Formula	Symmetry	System	Theory	Remark	Result
α-cristobalite SiO2(101) surface with 4.9 single silanol groups per nm²	-	band of the Si-I stretch of I bonded to Si (mixed with the skeletal bend at SiH2 bonded to I and O; one mode per cell) at the reacting site before the step O-SiH2I* + H2O → O-SiH2(OH)* + HI (earlier: SiH2I2 binds at O-H and loses I as HI), 1.6 nm² supercell	rev-vdW-DF2	not checked against measurements; less sure, as it couples to atoms that were held	infrared intensity (per cell, field normal to the surface) 4.1 km/mol
rutile SnO2	P42/mnm	Ni on Sn's site, charge -1, spin 3/2, about D2h symmetry, nucleus: Sn with 6 O at 2.04 to 2.09 Å, 3.15 Å from the atom with the most spin, mean of 2 alike	HSE06	the ground state is unsure; the isotropic part lacks core polarization	isotropic ¹¹⁹Sn hyperfine coupling a 54.6 MHz; axial ¹¹⁹Sn hyperfine coupling b (A∥ = a + 2b) -0.88 MHz
amorphous In-Zn oxide (In:Zn = 1:2)	-	O atom (bonded to 3 In and 1 Zn; 3.22 Å from the defect) at interstitial H (charge -1; as H on metal; nearest metals In at 1.9 Å, Zn at 2.0 Å, In at 2.2 Å, In at 3.2 Å and In at 3.2 Å)	HSE06 on r2SCAN geometries	such values missed their lab check; a learned potential made the glass; usually not the lowest form at this charge	quadrupole coupling C_Q of ¹⁷O -1.70 MHz
an extra O atom in amorphous Cu50Zr50	-	in one cell, at the most stable site, with nearby atoms Zr 2.18, Zr 2.23, Zr 2.28, Zr 2.34, Zr 2.36, Zr 2.49 Å away	r²SCAN	a learned potential made the glass	Bader charge of O -1.48 e; rough partial volume of O 0.8 Å³; largest displacement of a host atom (one of Zr) 0.33 Å
cubic Al4Sb3As	P-43m, No. 215	H_i, ordered alloy	DD-RSH-CAM	a lower state may be missing; this method missed its lab check	highest stable charge 1 e; lowest stable charge -1 e
hydrolytic cleavage of the scandium–nitrogen bond of the ScN model compound Sc(OH)2(H2O)-NHSc(OH)2(H2O) by H3O⁺ in aqueous acid	-	hydrolysis reaction, 3 additional explicit waters, etchant concentration 1 mol/L	ωB97M-V/SMD//B3LYP-D4	this method missed its lab check; includes the metal's uptake of water; the metal may hold too few waters; forms with a further bridge, which can be much lower, were left out	Gibbs energy of the reactant complex relative to the separated reactants (25 °C) -128.9 kJ/mol; Gibbs energy of the transition state relative to the separated reactants (Sc-N breaks and 2 H transfers, 25 °C) -73.4 kJ/mol; Gibbs energy of the product complex relative to the separated reactants (25 °C) -175.9 kJ/mol
gaseous Ru(CO)3(NCMe)	-	name: (acetonitrile)tricarbonylruthenium	binary-encounter-Bethe (BEB) theory on G0W0 levels//ωB97X-D3(BJ)	not checked against measurements	total electron-impact ionization cross section at 8 eV 0.273 Å²; total electron-impact ionization cross section at 10 eV 1.44 Å²; total electron-impact ionization cross section at 12 eV 2.63 Å²; total electron-impact ionization cross section at 15 eV 4.34 Å²; total electron-impact ionization cross section at 20 eV 8.79 Å²; total electron-impact ionization cross section at 30 eV 15.6 Å²
clean Ru(0001) surface	-	band of the symmetric W-F stretch of F bonded to Ru and W (one mode per cell) at the reacting site after the step WF5* → WF4* + F* (earlier: WF6 dissociates at its bond to F), 1.0 nm² supercell	PBEsol	the product may have lower forms	mean length of the stretching bonds 1.937 Å
a-GaZnO (Ga:Zn = 1:2)	-	O atom (bonded to 2 Ga and 2 Zn; 2.92 Å from the defect) at interstitial H (charge -1; as a hydroxyl; nearest metals Ga at 2.4 Å, Ga at 2.6 Å, Zn at 2.6 Å, Zn at 2.8 Å and Zn at 3.0 Å)	r²SCAN	not checked against measurements; a learned potential made the glass; metals trap two of the electrons, and in HSE06 such forms are almost never as stable as charge +1; without the cell's charged background, about 0.2 eV higher per unit of positive charge; with the core hole its sign may differ	initial-state O 1s binding-energy shift (relative to its element's mean in the defect-free film) 0.12 eV; initial-state O 1s binding-energy shift (relative to the same atom without the defect) 0.21 eV
hexagonal Ti2AlN	P6_3/mmc, No. 194	Na diffusion by exchange with a vacancy, substitutional on the Al site, paired with V_Al	RPBE on r2SCAN geometries	the same calculation in r2SCAN missed its lab check	activation energy of diffusion at a fixed vacancy concentration 0.70 eV
gas-phase formation of SiH4 and AlH2I from SiH3I and AlH3 via ligand exchange	-	-	ωB97X-D3(BJ)	-	reaction entropy at 298 K and 1 bar -0.7 J/(mol K); zero-point contribution to the reaction enthalpy 3.4 kJ/mol
reaction Al(N(CH3)2)2(dmap)* → Al(N(CH3)2)(dmap)* + N(CH3)2* on Al-terminated NiAl(100)	-	dmap: 1-dimethylamino-2-propoxide	r2SCAN+rVV10//rev-vdW-DF2	the same calculation in rev-vdW-DF2 missed its lab check	activation barrier from the adsorbed reactant 0.69 eV; energy of the transition state relative to the gas-phase reactant -2.86 eV